Computed values

r2SCAN run on beta-Ga₂O₃ in C2/m, monoclinic, complex formed by Ga-site Ca and Ga-site Li (Ca_Ga–Li_Ga) (remark: the host may rearrange around Ca_Ga–Li_Ga(+1)) finished: (0/1+) charge transition level above the VBM = 0.11 eV
HSE06 run on WAlO₄ in C2/m, monoclinic, (20-1) surface, O termination above O and Al, from the bulk band edges finished: IP = 7.68 eV
r²SCAN with HSE06 band edges run on NbMg₂LaN₄ in Pmn2₁, orthorhombic, N-site C (C_N), Wyckoff position 2a (0, 0.14, 0.53) (remark: further charges may be stable) finished: acceptor ionization energy (1-/0) = 1.49 eV, (1-/0) charge transition level below the CBM = 2.02 eV
r²SCAN with HSE06 band edges run on Cu2GaAlO4 in P-3m1, Ga on Cu's site, in the growth that favours it most (remark: further charges may be stable) finished: E_form at the VBM (q = +2) = 1.28 eV, E_form at the VBM (q = +1) = 1.95 eV, E_form at the VBM (q = 0) = 3.31 eV